Calculated properties

interstitial O in a non-crystalline In-Ga-Zn mixed oxide (In:Ga:Zn = 1:1:2 by moles of metal), at a site where it rests at charge 0 as a peroxide ion, with O bonded to In at 2.17 Å, Zn at 2.25 Å, In at 2.31 Å, and O bonded to Zn at 1.95 Å, In at 2.12 Å, Fermi level at the conduction band minimum, against ½O2
functional: HISS
remark: a learned potential made the glass; not checked against measurements, and a related check on crystals missed; a single hole may be bound too weakly; one site in one model
E<sub>f</sub> (q = -1): -0.17 eV

near-interface Si dangling bond with three N back-bonds at Si<sub>3</sub>N<sub>4</sub>/GaN(1-100), 4.5 Å into the amorphous Si3N4 from interface 1, total charge 0, reaction: Si• + H2 → Si-H + H
functional: RPBE
remark: one path at one site in one model; not checked against measurements
reaction energy at infinite separation of reactants and products: 1.02 eV

gaseous ZrCl3(OCH2CF3), name: trichloro(2,2,2-trifluoroethoxo)zirconium
functional: G0W0@ωB97X-D3(BJ)//ωB97X-D3(BJ)
remark: not checked against measurements
ionization energy of occupied level 13, counted from the highest, degenerate levels grouped: 17.4 eV
ionization energy of occupied level 14, counted from the highest, degenerate levels grouped: 17.5 eV
ionization energy of occupied level 15, counted from the highest, degenerate levels grouped: 19.6 eV
ionization energy of occupied level 16, counted from the highest, degenerate levels grouped: 20.8 eV
ionization energy of occupied level 17, counted from the highest, degenerate levels grouped: 22.9 eV
ionization energy of occupied level 18, counted from the highest, degenerate levels grouped: 24.6 eV

thermal-mode ALD Ru on Ru(10-11) (precursor: Ru(Me-amd)2(CO)<sub>2</sub>, co-reactant: CH<sub>3</sub>OH), doses: 10 Pa for 2 s then 100 Pa for 10 s, with 5 s purges, Me-amd: N,N'-dimethylacetamidinate
functional: a mean-field microkinetic model on optB88-vdW//rev-vdW-DF2 (worse than guessing on published processes)
remark: this model missed its lab check; the precursor already loosens a ligand as it lands; the model has no sink for the precursor's carbon, so any that stays limits growth; no growth of Ru, with solid C favoured; that may be false, as this functional puts deposition too far uphill
net Ru GPC at 100 °C: 0.00 atoms/nm²
net Ru GPC at 200 °C: 0.00 atoms/nm²
net Ru GPC at 300 °C: 0.00 atoms/nm²
net Ru GPC at 400 °C: 0.00 atoms/nm²

free-standing (011) slab of polar orthorhombic (Pca21) Hf<sub>0.5</sub>Zr<sub>0.5</sub>O<sub>2</sub> with 8 cation layers, polar axis c, Hf and Zr in alternate planes, with 2 × (F⁻ added on the positive face and O replaced by F on the negative face) per 37 Å² cell
functional: r²SCAN+rVV10
remark: not checked against measurements; it may have no barrier to the lower form; only metastable
cation interlayer distance d_1,2, counted from the positive polar face: 1.523 Å
cation interlayer distance d_2,3, counted from the positive polar face: 1.850 Å
cation interlayer distance d_3,4, counted from the positive polar face: 1.699 Å
cation interlayer distance d_4,5, counted from the positive polar face: 1.720 Å
cation interlayer distance d_5,6, counted from the positive polar face: 1.712 Å
cation interlayer distance d_6,7, counted from the positive polar face: 1.819 Å

amorphous indium zinc oxide with an atomic In:Zn ratio of 5:1, O atom (bonded to 4 In; 2.36 Å from the defect) at an O vacancy with one H 2.3 Å away (charge -1; as H on metal; the missing O was bonded to 1 In and 2 Zn; the metals nearest to the vacant site are Zn at 1.5 Å, Zn at 1.6 Å, In at 1.8 Å, In at 3.0 Å and In at 3.7 Å)
functional: LAK on r²SCAN geometries
remark: such values missed their lab check; a learned potential made the glass; it may ionize in a larger cell; metals trap two of the electrons, and in HSE06 such forms are almost never as stable as charge +1
NQCC C_Q for ¹⁷O: -2.05 MHz

rock-salt PbS, Si<sub>i</sub> center, with the pure elements as reservoirs
functional: rev-vdW-DF2 with HSE06 band edges
remark: a lower state may be missing; not checked against measurements
formation energy (E<sub>F</sub> = E<sub>g</sub>/2): 1.64 eV
lowest-formation-energy charge state at midgap: 4 e

N-decorated V_O near the interface between the (100) face of orthorhombic Hf<sub>0.5</sub>Zr<sub>0.5</sub>O<sub>2</sub> and amorphous Al<sub>2</sub>O<sub>3</sub>, 0.7 Å into the amorphous Al2O3 from interface 1
functional: HISS
remark: one site in one model; a metastable level in HSE06; the same calculation in HSE06 missed its lab check
thermodynamic transition level (0/-1) with respect to the valence band maximum of orthorhombic Hf<sub>0.5</sub>Zr<sub>0.5</sub>O<sub>2</sub>: 3.19 eV

Re/o-ZrO<sub>2</sub>/Re stack in short circuit ((111)-oriented Pca2_1 film, (0001)-oriented metal), 6 cation planes thick, hcp Re strained to fit the film, abrupt single-domain model, polarization counted from cubic fluorite
functional: r²SCAN+rVV10
remark: not checked against measurements
minimum in-plane principal strain applied to the electrode to match the film (positive for tension): -1.7 %
maximum principal strain of the electrode matched to the film (tensile positive): 0.9 %

decomposition of chemisorbed or physisorbed Al(CH<sub>3</sub>)<sub>2</sub>ClF to surface-bound Al(CH<sub>3</sub>)<sub>2</sub>Cl and F on Al/Ru-terminated RuAl(110)
functional: r²SCAN+rVV10//rev-vdW-DF2
remark: this method puts whole depositions too far uphill; an adsorbate has partly split; the slab's lower magnetic state isn't used
energy change of the surface reaction, each species adsorbed on its own: 0.26 eV

Zr on Hf's site in amorphous Hf41Si11N48, mean over sites
functional: PBEsol on r²SCAN geometries
remark: not checked against measurements; a learned potential made the glass; sites were chosen for an easy hop of the host's atom
impurity–vacancy binding energy with a neighboring V_Hf (positive values mean attraction): 0.01 eV
energy barrier for hopping into an adjacent Hf vacancy: 1.76 eV
activation energy of the vacancy hop relative to that of Hf itself (difference in barriers minus vacancy binding): -0.02 eV

non-crystalline In–Ga–Zn oxide with [In]:[Ga]:[Zn] = 3:2:1, Zn atom (bonded to 4 O; 2.54 Å from the defect) at interstitial H (charge -1; as a hydroxyl; nearest metals Ga at 2.4 Å, Ga at 2.5 Å, Zn at 2.5 Å, In at 2.7 Å and In at 2.7 Å)
functional: r²SCAN
remark: not checked against measurements; a learned potential made the glass; it may ionize in a larger cell; metals trap two of the electrons, and in HSE06 such forms are almost never as stable as charge +1; without the cell's charged background, about 0.2 eV higher per unit of positive charge; with the core hole its sign may differ
Zn 1s XPS binding energy shift (initial-state approximation) referenced to the mean of all Zn sites in the defect-free film: -0.09 eV
initial-state Zn 1s core-level binding energy shift relative to the same atom in the defect-free structure: 0.64 eV

amorphous gallium zinc oxide with an atomic Ga:Zn ratio of 2:1, Ga atom (with a share of the trapped electrons; neighbours O at 1.85, 1.90 and 1.94 Å; H at 1.94 Å; nearest metal Ga at 2.45 Å; 1.68 Å from the defect) at an O vacancy holding one H (charge -1; as H on metal; the missing O was bonded to 3 Ga; nearest metals Ga at 1.7 Å, Ga at 1.8 Å, Ga at 2.2 Å, Zn at 2.9 Å and Ga at 3.1 Å)
functional: LAK ΔSCF on r²SCAN geometries
remark: not checked against measurements; a learned potential made the glass; metals trap two of the electrons; without the cell's charged background, about 0.2 eV higher per unit of positive charge
Ga 2p XPS binding energy shift vs. the mean over Ga atoms in the defect-free film: -0.42 eV

reaction Cu(P(CH3)3)(acac)* → Cu(acac)* + P(CH3)3* on Al-terminated θ-CuAl2(001) precovered with 1.6 acac per nm², 1.83 nm² cell, acac: acetylacetonate
functional: r²SCAN+rVV10//rev-vdW-DF2
remark: the same calculation in rev-vdW-DF2 missed its lab check on clean surfaces' barriers; the surface itself rearranges; an adsorbed state may be short-lived; it may split as it lands; the saddle has no imaginary mode on a rigid slab
reaction barrier measured from the adsorbed reactant: 0.83 eV

the reaction Si2H6* → 2 SiH3* on Si-terminated PtSi(011) (axes b < a < c) precovered with 3.8 CH3 per nm², 1.58 nm² cell
functional: harmonic transition-state theory on r²SCAN+rVV10//rev-vdW-DF2
remark: the same calculation in rev-vdW-DF2 missed its lab check on clean surfaces' barriers
200 °C forward rate constant, log10(k/s⁻¹): 5.8
300 °C forward rate constant, log10(k/s⁻¹): 6.9
400 °C forward rate constant, log10(k/s⁻¹): 7.6
log10(k<sub>rev</sub>/s⁻¹) at 300 °C, per site at unit coverages: -7.0
base-10 logarithm of the reaction probability per incident gas molecule at 300 °C, if not blocked by the layer: -4.5

bare α-quartz SiO2(0001), closed by siloxane bridges, C atom (bonded to 3 H and Al; one of 2 alike) of intact adsorbed AlMe2Cl, coverage 0.70 per nm²
functional: HSE06 ΔSCF on r²SCAN+rVV10 geometries
remark: its lab check passed, but had no case like this
C 1s BE (vs. E<sub>vac</sub> of the adsorbate-free surface, one-point calibration to experiment): 288.51 eV